First-principles data

We ran r2SCAN+rVV10 on Li3PuCl8 in R-3m and found that its convex hull distance ΔE_hull is 102 meV atom⁻¹, its energy of cohesion is 3.46 eV per atom, its mass per unit volume is 3.28 g cm⁻³ and its SOC-corrected formation energy is -1.898 eV per atom.